Computed values

With harmonic transition-state theory on RPBE//rev-vdW-DF2, we obtain for *SiClF3 → *SiF3 + *Cl on C54-TiSi2(111) (Si-terminated) a log10 kb (s⁻¹ per site, unit coverages) at 300 °C of 2.8 and a log10 of the reaction probability per gas-surface collision at 300 °C of -13.2.

With harmonic transition-state theory on RPBE//rev-vdW-DF2, we obtain for the reaction Ru(PhEt)(chd)* → Ru(cyclo[C(CHCH3)CHCHCHCHCH])(chd)* + H* on Ru(0001) (PhEt: ethylbenzene, chd: 1,3-cyclohexadiene) a log10 kb (s⁻¹ per site, unit coverages) at 300 °C of -2.4 and a log10 of the reaction probability per gas-surface collision at 300 °C of -11.1.

With harmonic transition-state theory on rev-vdW-DF2, we obtain for the reaction Al(C2H5)2(EtCp)* → Al(C2H5)2* + (EtCp)* on Al/Ni-terminated NiAl(110) (remark: this method missed its lab check on barriers; only an estimate, as no saddle converged) a log10 kb (s⁻¹ per site, unit coverages) at 300 °C of 6.5 and a log10 of the reaction probability per gas-surface collision at 300 °C of 0.0.

With harmonic transition-state theory on optB88-vdW//rev-vdW-DF2, we obtain for the reaction C2H5* → CH3* + CH2* on Sc/Si-terminated ScSi(010) (axes c < a < b) (remark: the same calculation in rev-vdW-DF2 missed its lab check on barriers; the program warned about an electronic state) a log10 kb (s⁻¹ per site, unit coverages) at 300 °C of -0.3.